{"compound": "SiGe", "space_group": "Iba2", "system": "As substituting for Si, 12.5% As", "method": "DFT (PBEsol)", "cell parameter a [angstrom]": 6.799, "b [angstrom]": 6.803, "c-axis lattice parameter [angstrom]": 6.808, "average distance from the dopant site to its 4 nearest neighbors [angstrom]": 2.496, "per-atom volume change ΔV/V_0 [%]": 1.488}
{"compound": "Co2Zn11", "space_group": "I-43m", "system": "gallium incorporated on the zinc sublattice (GaZn) (site 1 of 3), on 1 of 22 sublattice sites", "method": "DFT (PBEsol)", "cell parameter a [angstrom]": 8.800, "average distance from the dopant site to its 13 nearest neighbors [angstrom]": 2.712, "per-atom volume change ΔV/V_0 [%]": 0.438}
{"compound": "SnGeSi3", "space_group": "R3m", "system": "P substituting for Si (site 2 of 6), 1 in 18", "method": "r2SCAN meta-GGA", "cell parameter a [angstrom]": 4.050, "c-axis lattice parameter [angstrom]": 49.25, "average distance from the dopant site to its 4 nearest neighbors [angstrom]": 2.441, "per-atom volume change ΔV/V_0 [%]": -0.207}
{"compound": "MgCd2Zn5O8", "space_group": "P3m1", "system": "gallium incorporated on the zinc sublattice (GaZn) (site 2 of 5), on 1 of 15 sublattice sites", "method": "DFT (PBEsol)", "cell parameter a [angstrom]": 3.300, "c-axis lattice parameter [angstrom]": 21.60, "average distance from the dopant site to its 4 nearest neighbors [angstrom]": 1.889, "per-atom volume change ΔV/V_0 [%]": -0.208}
{"compound": "Ge2SiN4", "space_group": "I-42d", "method": "DFT (PBEsol)", "cell parameter a [angstrom]": 6.735, "c-axis lattice parameter [angstrom]": 6.615}
{"compound": "TaMoN2", "space_group": "P-3m1", "system": "carbon incorporated on the nitrogen sublattice (CN), with 5.56% carbon", "method": "r2SCAN meta-GGA", "cell parameter a [angstrom]": 2.891, "c-axis lattice parameter [angstrom]": 5.770, "average distance from the dopant site to its 6 nearest neighbors [angstrom]": 2.199, "per-atom volume change ΔV/V_0 [%]": 0.317}
{"compound": "Ge2Si5", "space_group": "R3m", "method": "DFT (PBEsol)", "cell parameter a [angstrom]": 3.886, "c-axis lattice parameter [angstrom]": 66.61}
{"compound": "CdZnIn4O8", "space_group": "F-43m", "system": "N substituting for O (next to 3 In and 1 Zn), 6.25% N", "method": "r2SCAN meta-GGA", "cell parameter a [angstrom]": 9.102, "average distance from the dopant site to its 4 nearest neighbors [angstrom]": 2.185, "per-atom volume change ΔV/V_0 [%]": 0.347}
{"compound": "CsK3", "space_group": "P4/mmm", "method": "DFT (PBEsol)", "cell parameter a [angstrom]": 5.349, "c-axis lattice parameter [angstrom]": 10.96, "density [g/cm^3]": 1.325, "mean distance to the closest neighbouring atom [angstrom]": 4.582, "average distance from K to its 8 nearest neighbors [angstrom]": 4.610}
{"compound": "Ge2COS", "space_group": "Cc", "method": "DFT (PBE)", "cell parameter a [angstrom]": 9.795, "b [angstrom]": 6.495, "c-axis lattice parameter [angstrom]": 5.751, "density [g/cm^3]": 3.730, "mean distance to the closest neighbouring atom [angstrom]": 1.929, "lattice angle β of the conventional cell [°]": 92.05}
{"compound": "GaAlAsSb", "space_group": "Pm", "method": "DFT (PBEsol)", "cell parameter a [angstrom]": 7.228, "b [angstrom]": 4.184, "c-axis lattice parameter [angstrom]": 13.85, "lattice angle β of the conventional cell [°]": 100.2}
{"compound": "Sn2SiGe3", "space_group": "P3m1", "system": "antimony incorporated on the germanium sublattice (SbGe) (next to 1 Si and 3 Sn), on 1 of 12 sublattice sites", "method": "DFT (PBEsol)", "cell parameter a [angstrom]": 4.219, "c-axis lattice parameter [angstrom]": 10.39, "average distance from the dopant site to its 4 nearest neighbors [angstrom]": 2.742, "per-atom volume change ΔV/V_0 [%]": 2.524}